DFT results

crystal  space group  case  lab value  functional  remark  result
molybdenum oxide MoO3  P4/nmm  -  MoO3 (molybdite, Pnma): formation enthalpy = -745.2 kJ/mol (298.15 K)  PBEsol  -  ΔHf -2.01 eV/atom
silver manganese cobalt oxide Ag2MnCoO4  P-3m1  m/n superlattice, m = 1, n = 1  -  PBE+U  doubtful: the run may have ended in a false, metastable or unconverged electronic or spin state  electronic density of states near the Fermi level (within about 0.4 eV) 0.321 states/eV per atom; spin polarization near the Fermi level 28.28 %; largest atomic spin magnetic moment 3.759 Bohr magnetons